Calculated properties

Zr2Au3 in P4/nmm, no. 129 | r2SCAN (remark: the magnetic order is undecided) | site magnetic moment (max.) 0.14 Bohr magnetons | spontaneous magnetization 0.03 T | magnitude of the spin polarization at the Fermi level 19 % | ferromagnetic stabilization energy relative to the lowest competing magnetic order 3 meV per magnetic atom
Sr4As2S in I-42d, no. 122, (100) face | r2SCAN (remark: may be polar) | specific surface energy 0.86 J/m²
Mg3CdTe4 in P-43m, no spin | r2SCAN+rVV10 | E_form -0.90 eV/atom
K3SiTe3 in C2/m | HSE06 | computed energy band gap 2.62 eV